Computed values

## Be2Si2P3As (C2)
r²SCAN results
length of lattice vector a: 11.52 angstrom
unit-cell edge length b: 5.167 angstrom
cell length c: 5.173 angstrom

## InLa2Pd4Si3 (P-4m2, no. 115)
r²SCAN results
length of lattice vector a: 4.323 angstrom
cell length c: 10.36 angstrom